Calculations on MgSn2GeO4 (Cm, No. 8) (external pressure of 1 GPa) with rev-vdW-DF2 yield a distance from Sn to its farthest first-shell neighbor of 2.355 Å and a dilatation ΔV/V of -2.540 %.
Calculations on SnGe9 (Imm2, No. 44) (-1% isotropic strain within the (100) plane) with r2SCAN meta-GGA yield a distance from Sn to its farthest first-shell neighbor of 2.614 Å and an ε⊥ (normal to the (100) plane) of 0.454 %.
With r2SCAN+rVV10, we obtain for SnReSe2Te2 (Pm) (at 1.5 GPa) a distance from Sn to its farthest first-shell neighbor of 3.036 Å and a dilatation ΔV/V of -3.847 %.
Calculations on AgCu5Sn2 (Pm, No. 6) ([001] axis strained uniaxially by +0.8%) with DFT-LDA yield a distance from Sn to its farthest first-shell neighbor of 2.928 Å and a mean transverse normal strain of -0.326 %.
Calculations on SnZnS2 (Pm, No. 6) ([100] axis strained uniaxially by +2%) with rVV10 yield a distance from Sn to its farthest first-shell neighbor of 2.693 Å and a mean transverse normal strain of -0.330 %.
Calculations on SnCdO2 (Cm, No. 8) (-0.5% isotropic strain within the (010) plane) with rev-vdW-DF2 yield a distance from Sn to its farthest first-shell neighbor of 2.670 Å and an ε⊥ (normal to the (010) plane) of 0.379 %.
With DFT (PBEsol), we obtain for Ni3Sn2Bi2 (C2/m, No. 12) (+0.75% isotropic strain within the (001) plane) a distance from Sn to its farthest first-shell neighbor of 2.777 Å and an ε⊥ (normal to the (001) plane) of -0.755 %.
Calculations on HfSn3O8 (Cmmm, No. 65) (-0.5% isotropic strain within the (001) plane) with DFT (PBE) yield a distance from Sn to its farthest first-shell neighbor of 2.100 Å and an ε⊥ (normal to the (001) plane) of 0.350 %.
With r2SCAN meta-GGA, we obtain for Sn4GeSi3 (Pmm2, No. 25) (+1.2% isotropic strain within the (010) plane) a distance from Sn to its farthest first-shell neighbor of 2.796 Å and an ε⊥ (normal to the (010) plane) of -0.564 %.
Calculations on Ni3Sn2Sb2 (Cm, No. 8) (-1% isotropic strain within the (001) plane) with DFT-LDA yield a distance from Sn to its farthest first-shell neighbor of 2.926 Å and an ε⊥ (normal to the (001) plane) of 1.034 %.
Calculations on SnGe (Pmm2, No. 25) ([010] axis strained uniaxially by -1%) with DFT (PBE) yield a distance from Sn to its farthest first-shell neighbor of 2.818 Å and a mean transverse normal strain of 0.239 %.
With DFT (PBEsol), we obtain for Ni2AuSn (Cmcm, No. 63) ([100] axis strained uniaxially by -2.4%) a distance from Sn to its farthest first-shell neighbor of 2.970 Å and a mean transverse normal strain of 1.148 %.
Calculations on SnSi7 (Cm, No. 8) ([100] axis strained uniaxially by +4.5%) with r2SCAN meta-GGA yield a distance from Sn to its farthest first-shell neighbor of 2.595 Å and a mean transverse normal strain of -0.947 %.
With DFT (PBE), we obtain for SnGeSiN4 (Pm) (-1% biaxial strain in the (001) plane) a distance from Sn to its farthest first-shell neighbor of 2.102 Å and an ε⊥ (normal to the (001) plane) of 0.810 %.
Calculations on Li7Sn2 (Cmmm, No. 65) ([010] axis strained uniaxially by +1.5%) with r2SCAN meta-GGA yield a distance from Sn to its farthest first-shell neighbor of 3.460 Å.
Calculations on In6Sn (C2/m) (-0.75% biaxial strain in the (001) plane) with DFT (PBEsol) yield a distance from Sn to its farthest first-shell neighbor of 3.427 Å and an ε⊥ (normal to the (001) plane) of 0.509 %.
Calculations on PdAuSn8 (C222, No. 21) (-0.75% isotropic strain within the (001) plane) with DFT (PBEsol) yield a distance from Sn to its farthest first-shell neighbor of 3.031 Å and an ε⊥ (normal to the (001) plane) of 0.595 %.
Calculations on SnSiO4 (Cmmm, No. 65) (+0.8% isotropic strain within the (100) plane) with DFT (PBE) yield a distance from Sn to its farthest first-shell neighbor of 2.123 Å and an ε⊥ (normal to the (100) plane) of -0.394 %.
With DFT (PBE), we obtain for SnGeSi10 (Cm, No. 8) (-3.6% isotropic strain within the (010) plane) a distance from Sn to its farthest first-shell neighbor of 2.521 Å and an ε⊥ (normal to the (010) plane) of 2.217 %.
With DFT (PBE), we obtain for Pd3Ag3Sn2 (Pmm2, No. 25) a distance from Sn to its farthest first-shell neighbor of 3.051 Å.
With DFT (PBE), we obtain for HfSnS4 (Imma) a distance from Sn to its farthest first-shell neighbor of 2.653 Å.
With DFT (PBEsol), we obtain for Cu2CoSnSe4 (Fmm2, No. 42) (external pressure of 3 GPa) a distance from Sn to its farthest first-shell neighbor of 2.606 Å and a dilatation ΔV/V of -3.916 %.
Calculations on Mo3Fe3Sn2 (Amm2) (-2.4% uniaxial strain along [001]) with DFT (PBEsol) yield a distance from Sn to its farthest first-shell neighbor of 2.866 Å and a mean transverse normal strain of 0.787 %.
With DFT (PBEsol), we obtain for SnGe2 (C2/m, No. 12) (+2% isotropic strain within the (001) plane) a distance from Sn to its farthest first-shell neighbor of 2.850 Å and an ε⊥ (normal to the (001) plane) of -1.433 %.